Computed values

At the hybrid DFT (HSE06) level, Mg4InGaSb2N8 [Pm] (remark: doubtful: it includes the strain energy of another functional's geometry) shows a ΔH_mix relative to Mg2InSbN4 (Pmn21) and Mg2GaSbN4 (Pmn21) of 8.438 meV/atom.